Computed values

| formula | space group | system | functional | remark | result |
|---|---|---|---|---|---|
| F/Ru(10-10) with 17.4 F atoms nm⁻² adsorbed on the originally clean surface | - | reaction HF(g) → F(surface) + 1/2 H2(g), 0.92 nm² cell | r2SCAN+rVV10 | this method missed its lab check; a rebuilt layer, which a real surface needn't reach; its electronic state is in doubt; r2SCAN+rVV10's magnetism here may be an artefact | mean ΔE_rxn from zero up to this coverage -0.20 eV |
| α-cristobalite SiO2(101) surface with 4.9 single silanol groups/nm² | - | reaction OH* + tBuOH → OtBu* + H2O (surface group's replacement), 1.63 nm² cell | transition-state theory on HSE06-D3(BJ)//r2SCAN+rVV10 with a ωB97M-V cluster correction | not checked against measurements | base-10 log of the elementary-step rate constant, in s⁻¹, from the adsorbed initial state at 100 °C -7.6; base-10 log of the elementary-step rate constant, in s⁻¹, from the adsorbed initial state at 200 °C -3.3; base-10 log of the elementary-step rate constant, in s⁻¹, from the adsorbed initial state at 300 °C -0.5; base-10 log of the elementary-step rate constant, in s⁻¹, from the adsorbed initial state at 400 °C 1.4 |
| gaseous GaMeBr2 | - | name: dibromo(methyl)gallium | binary-encounter-Bethe (BEB) theory on G0W0 levels//ωB97X-D3(BJ) | not checked against measurements | 100 eV total electron ionisation (EI) cross-section 13.7 Å²; 200 eV total electron ionisation (EI) cross-section 10.6 Å²; 500 eV total electron ionisation (EI) cross-section 6.29 Å²; 1000 eV total electron ionisation (EI) cross-section 3.87 Å² |
| CoCl2(10-14) with one added CoCl2 unit | - | ligand transfer Cl* + HCOOH → HCOO* + HCl, which hands HCOO to the added Co atom (originally bonded to 4 Cl), 1.49 nm² cell | transition-state theory on r2SCAN+rVV10 | this method missed its lab check on barriers; a lower path may exist; the products lie above the transition state; the saddle may be that of another motion | log10 of the rate per vacant site in s⁻¹ for barrier crossing from the gas phase, 1 Torr and 350 °C 3.6; log10 of the kinetic constant in s⁻¹ for the adsorbed molecule passing over the barrier at 150 °C 0.9; log10 of the kinetic constant in s⁻¹ for the adsorbed molecule passing over the barrier at 250 °C 3.4; log10 of the kinetic constant in s⁻¹ for the adsorbed molecule passing over the barrier at 350 °C 5.1 |
| a-InGaZnO (In:Ga:Zn = 2:1:3) | - | O atom (bonded to 2 In, 1 Ga and 1 Zn; 3.08 Å from the defect) at an O vacancy holding one H (charge -1; as H on metal; the missing O was bonded to 2 In and 1 Ga; nearest metals In at 1.9 Å, Ga at 1.9 Å, In at 2.4 Å, Zn at 2.6 Å and Zn at 3.3 Å) | DFT (r2SCAN) | not checked against measurements; a learned potential made the glass; it may ionize in a larger cell; metals trap two of the electrons, and in HSE06 such forms are almost never as stable as charge +1; without the cell's charged background, about 0.2 eV higher per unit of positive charge; with the core hole its sign may differ | initial-state oxygen 1s core-electron binding energy minus its mean value in the film without defects -0.45 eV; change in the atom's initial-state O 1s binding energy on introducing the defect 0.06 eV |
| gaseous TaCl4Br | - | name: bromotetrachlorotantalum | binary-encounter-Bethe (BEB) theory on G0W0 levels//ωB97X-D3(BJ) | not checked against measurements | 100 eV total electron ionisation (EI) cross-section 20.9 Å²; 200 eV total electron ionisation (EI) cross-section 16.0 Å²; 500 eV total electron ionisation (EI) cross-section 9.14 Å²; 1000 eV total electron ionisation (EI) cross-section 5.47 Å² |
| Si(100)-(2×1) saturated with coadsorbed NH2 and H (one of each per dimer, NH2 in a same-side arrangement along the row) | - | etch step (*Si)2(*SiH)Si(NH2) + HCl(g) → (*Si)2SiCl(NH2) + *SiH2 (HCl breaking the Si-Si dimer bond), 1.18 nm² cell | r2SCAN+rVV10 | not checked against measurements | reaction energy from separated reactants to product -1.10 eV |
| bare 4H-SiC(11-20) | - | C atom (bonded to 2 C and N, and to C of the surface) of intact adsorbed aniline, coverage 0.93 per nm² | r2SCAN on r2SCAN+rVV10 geometries | - | Bader effective charge of carbon in the ground state 0.28 e; Bader charge on C in the core-hole state, including the charge of the hole -0.66 e; core-hole-induced increase in the adsorbate's Bader electron count (overestimates CT) 0.71 |
| interstitial O near the interface of amorphous Al2O3 on amorphous SiO2 | - | 5.5 Å into the amorphous Al2O3 from interface 2, bonded to 1 O at charge +2, bonded to 2 Al at charge -2 | hybrid DFT (HSE06) | one site in one model; the defect moves or rebonds away from this site; its depth differs with its charge | total spin magnetisation in charge state -2 0.00 Bohr magnetons; minimum bond length at the O atom (O–Al bond), charge state -2 1.671 Å; net atomic charge on the O atom from IAO population analysis, charge state -2 -0.94 e |
| MgO | - | Ga_Mg–Ti_Mg pair, charge -1, spin 1, about C2v symmetry, nucleus: O with 5 Mg at 2.03 to 2.11 Å and 1 Ti at 2.20 Å, 2.2 Å from the atom with the most spin, mean of 2 alike | r2SCAN on HSE06 geometries | in a test radical the isotropic part was over 25% off the all-electron value | isotropic ¹⁷O hyperfine constant A_iso -3.27 MHz; electron–nuclear dipolar coupling constant T for ¹⁷O (A∥ = A_iso + 2T) 1.73 MHz |
| low-density non-crystalline InGaZnO4 (mass density 5.24 g/cm³) | - | O atom (neighbours Zn at 1.91 Å (which has 3 O), In at 2.06 Å (4 O), In at 2.29 Å (6 O); 1.98 Å from the defect) with the most spin in its sphere at an O vacancy with one H 3.8 Å away (charge 0; as H on metal; the missing O was bonded to 1 In and 2 Zn; the metals nearest to the vacant site are Zn at 1.8 Å, In at 1.9 Å, Zn at 2.1 Å, Zn at 2.5 Å and Zn at 3.2 Å) | HSE06 on r2SCAN geometries | a learned potential made the glass; this form is never the stable one in HSE06 | s contribution to the local spin moment in the PAW sphere 0.009 electrons; α minus β p-electron population in the atom's PAW sphere 0.129 electrons |
| SiH2SiH2* → 2 SiH2* on Si/Ti-terminated Ti5Si3(0001) | - | - | harmonic transition-state theory on RPBE//rev-vdW-DF2 | the program warned about an electronic state | log10 k_fwd (s⁻¹) at 200 °C 4.8; log10 k_fwd (s⁻¹) at 300 °C 6.3; log10 k_fwd (s⁻¹) at 400 °C 7.3; log10(k_rev/s⁻¹) at 300 °C, per site at unit coverages 3.0 |
| BiSbTe3 | P2/m | point defect Be_Sb, an ordered alloy | DD-RSH-CAM | - | nearest-neighbor Be-Te distance (charge state -1) 2.39 Å; Be displacement from the ideal lattice site, charge state -1 1.15 Å |
| zinc-blende AlAs | F-43m | C on As's site next to a vacancy of As, charge +2, Cs symmetry, local vibrational mode: the 3rd highest of 8, mainly a stretch of Al-C | DFT (r2SCAN) | the structure may be metastable in r2SCAN | proportion of the vibrational mode's kinetic energy localised on the carbon of the defect 0.81; normalized kinetic energy distribution (KED) weight in the mode for a neighboring Al atom 2.04 Å away from the defect's C 0.12; normalized kinetic energy distribution (KED) weight in the mode for a neighboring Al atom 1.95 Å away from the defect's C 0.03; fractional contribution to the mode's kinetic energy from the larger contributor of 2 aluminum atoms 2.03 Å from the defect's carbon 0.02; mode kinetic energy fraction on Al at 2.03 Å from the defect C atom (lower value of 2 such neighbors) 0.02; angular deviation from ⟨111⟩ of the motion of the carbon atom in the defect 6 ° |
| amorphous In-Zn oxide (In:Zn = 1:3) | - | O atom (bonded to 3 In and 1 Zn at 2.13 to 2.28 Å), defect-free, quenched sample 5 | DFT (r2SCAN) | such values missed their lab check; a learned potential made the glass | nuclear quadrupole coupling constant C_Q of ¹⁷O -2.81 MHz; electric-field-gradient (EFG) asymmetry η 0.09 |
| Ru2Al3 | I4/mmm | Sn migration by the vacancy mechanism, on Al's site, paired with a vacancy of Al, rich limits set by the pure elements or spontaneous vacancies, ignoring other compounds | RPBE on r2SCAN geometries | the same calculation in r2SCAN missed its lab check; an upper bound; diffusion in real samples may be far faster | diffusion activation energy at the equilibrium vacancy concentration under Ru-rich conditions 2.81 eV; diffusion activation energy at the equilibrium vacancy concentration under Al-rich conditions 3.93 eV |
| SiO2/Si(001) stack (structure 3) | - | O atom (bonded to 2 Si at 1.61 to 1.67 Å with an angle of 134°; 3.0 Å from the defect's centre; 1.4 Å into the amorphous SiO2 from the interface) at a Si dangling bond (backed by three Si, a centre of the Pb family) with B in place of the Si (charge -1; spin moment 1 μB; 1.1 Å into the Si from the interface) in a stack | hybrid DFT (HSE06) | one small model of the interface | ground-state intrinsic atomic orbital charge q_IAO of O -0.91 e |
| gas-phase ligand exchange TaH3Cp2 + SiH2Cl2 → TaH2Cp2Cl + SiH3Cl | - | - | transition-state theory with Eckart tunneling on r2SCAN-D4//ωB97X-D3(BJ) | not checked against measurements; part of the path wasn't followed, so the barrier may be higher | common logarithm of the high-pressure limiting rate coefficient in cm³ molecule⁻¹ s⁻¹ at 100 °C -26.6; common logarithm of the high-pressure limiting rate coefficient in cm³ molecule⁻¹ s⁻¹ at 200 °C -24.1; common logarithm of the high-pressure limiting rate coefficient in cm³ molecule⁻¹ s⁻¹ at 300 °C -22.5; common logarithm of the high-pressure limiting rate coefficient in cm³ molecule⁻¹ s⁻¹ at 400 °C -21.3 |
| bare TiO2 anatase (101) surface | - | Hf atom (bonded to 4 I, and to 2 O of the surface) of intact adsorbed HfI4, coverage 0.86 per nm² | PBEsol ΔSCF on r2SCAN+rVV10 geometries | its lab check passed, but had no case like this; its calibration, in a metal, may not carry over; less sure for a transition metal in a compound | EB(Hf 4f7/2) (adsorbate-free surface E_vac = 0, calibrated to one experimental line) 21.68 eV |
| the reaction HCOOH* → HCO* + OH* on Ir(111) precovered with 1.9 acac per nm² | - | 1.61 nm² cell, acac: acetylacetonate | rev-vdW-DF2 | this method missed its lab check on clean surfaces' barriers; any barrier to entering the layer is left out | transition-state energy relative to the gas-phase reactant -0.46 eV |
| MoSi2 | I4/mmm | point defect Sb_Si | optB86b-vdW on r2SCAN geometries | not checked against measurements; may not be converged with the cell's size | solution energy of Sb relative to bulk Sb and bulk Si 2.15 eV |
| AlN(10-10) passivated with one OH group on every outermost Al and one H atom on every outermost N | - | band of the Al-O stretch of OH bonded to Al and Hf (one mode per cell) at the reacting site after the step O-H* + HfCl4 → O-HfCl3* + HCl, 0.9 nm² cell | rev-vdW-DF2 | not checked against measurements; the product may have lower forms | per-cell infrared absorption intensity for light polarized normal to the surface 6.8 km/mol |
| GB diffusion of Be in the Σ5 (310)[001] symmetric tilt GB of fcc Rh | - | - | RPBE | the same calculation in r2SCAN missed its lab check | energy of substitutional Be relative to the lowest-energy Be configuration there 0.46 eV; ΔE(Be_Rh–V_Rh) vs. the lowest-energy Be configuration there 1.61 eV; energy of the Be interstitial/interstitialcy relative to the lowest-energy Be configuration there 0.00 eV |
| cleavage of the Ta–O bond by HF in water for the TaO(OH)2-OTaO(OH)2 cluster model of Ta2O5 | - | 1 further explicit water, etchant at 1 mol/L, a path on which the metal first binds the new group | r2SCAN-D4/SMD//B3LYP-D4 | this method missed its lab check; the metal has fewer neighbors than in many solids, so may react far more easily than its film; the metal may hold too few waters; ωB97M-V's barriers on metals are below measured ones; forms with a further bridge, which can be much lower, were left out | largest free energy barrier at 25 °C measured from the reactants or any preceding minimum 54.3 kJ mol⁻¹; log10 of the reaction rate per bond in 1/s from the Eyring equation at 25 °C with 1 M etchant 3.3 |
| lone Nb ad-atom on W(211) | - | - | DFT-PBEsol | the same calculation in r2SCAN+rVV10 missed its lab check on metal adatoms | adsorption energy relative to the free atom (negative = bound) -7.772 eV |
| Nb((CH3)3CN)(N(CH3)2)3 + N2H4 → Nb((CH3)3CNH)(N(CH3)2)3(NH2NH) addition channel in the gas phase | - | - | r2SCAN-D4//ωB97X-D3(BJ) | not checked against measurements | enthalpy of reaction at 298 K -46.8 kJ mol⁻¹ |
| m-HfO2 (-111) slab in vacuum (P21/c, 6 cation layers) | - | bare, doped with 2 Gd for Hf and 1 O vacancy per 44 Å² cell, dopants in the second cation layer | r2SCAN+rVV10 | not checked against measurements; includes a move of the O vacancy to the surface | E_sol vs. Gd2O3 (bixbyite, consumed) and HfO2 (monoclinic, released) 0.282 eV per Gd; doping-induced change in the vacuum level difference (dopant-side surface minus opposite surface) -0.32 eV |
| bare a-HfO2 | - | C atom (in C2H3O2; bonded to 3 H and C) of reacted acetic acid (split into C2H3O2 (on Hf) and H (on O)), coverage 0.84 per nm² | r2SCAN ΔSCF on r2SCAN+rVV10 geometries | not checked against measurements; one small patch, and a learned potential made the glass; other products may be lower | C 1s binding energy shift relative to C bonded to 3 H and C in gas-phase AcOH -1.03 eV; initial-state C 1s CLS vs. C with 3 H and one C as nearest neighbors in AcOH vapor 0.06 eV; final-state contribution to the C 1s core-level shift relative to C bonded to 3 H and C in gas-phase AcOH -1.09 eV |
| the reaction TaI5* → TaI4* + I* on Al-terminated Al3Ta(110) precovered with 5.7 I per nm² | - | 1.4 nm² cell | harmonic transition-state theory on r2SCAN+rVV10//rev-vdW-DF2 | the same calculation in rev-vdW-DF2 missed its lab check on clean surfaces' barriers; the layer rearranges into a higher form than its reference, and a lower one may exist; any barrier to entering the layer is left out; no saddle was found on the path; may be too fast, as any rise to the separated fragments isn't counted | base-10 logarithm of the reaction probability per incident gas molecule at 300 °C, if not blocked by the layer -3.4 |
| Al3Ni2 | P-3m1 | point defect I_i, I takes a site of Al and pushes that atom out, under 1 bar each of HI and H2, if no compound forms | r2SCAN+rVV10 on rescaled r2SCAN geometries | not checked against measurements; the lowest interstitial has a host atom off its site, which may take a high barrier to reach; in the undisturbed crystal it would dissolve less, bind to vacancies much more strongly and perhaps move faster | log10 of the equilibrium concentration of dissolved I in atoms per host atom at 100 °C -62.3; log10 of the equilibrium concentration of dissolved I in atoms per host atom at 400 °C -36.7; log10 of the equilibrium concentration of dissolved I in atoms per host atom at 800 °C -24.7 |
| the product complex of the gas-phase protolysis PtF6 + N2H4 → Pt(NH2NH)F5 + HF | - | triplet | r2SCAN-D4//ωB97X-D3(BJ) | not checked against measurements; strong spin-orbit coupling is left out | enthalpy relative to the separated reactants at 298 K -319.2 kJ mol⁻¹ |
| bare Ge(100), with buckled dimers (p(2×2)) | - | band of the antisymmetric deformation of CH3 bonded to Si (mixed with the umbrella of CH3 bonded to N; 6 modes per cell) at the reacting site after the step SiMe3(NMe2) → SiMe3* + NMe2*, 1.3 nm² cell | rev-vdW-DF2 | the product may have lower forms | ω_harm (intensity-weighted mean) 1397 cm-1 |